First-principles data

With rev-vdW-DF2, we obtain for the formation of SiCl3* and an adsorbed bromine atom from SiBrCl3* on silicon-terminated C49-type TiSi2(021) (Miller indices for a < c < b) (remark: the saddle is mainly another motion than the bond's breaking) a Si-Br distance in the transition state (breaking bond) of 2.25 Å, a magnitude of the transition state's imaginary frequency (rigid slab) of 99 cm-1, a net Bader charge on the adsorbate in the transition state of -0.25 e and a zero-point correction to the forward barrier of -0.02 eV. With rev-vdW-DF2, we obtain for the dissociation of SiBrCH3* into SiCH3* and Br* on the Si-terminated TiSi(210) surface (lattice parameters b < c < a) a Si-Br distance in the transition state (breaking bond) of 2.96 Å, a magnitude of the transition state's imaginary frequency (rigid slab) of 35 cm-1, a net Bader charge on the adsorbate in the transition state of -0.67 e and a zero-point correction to the forward barrier of -0.02 eV.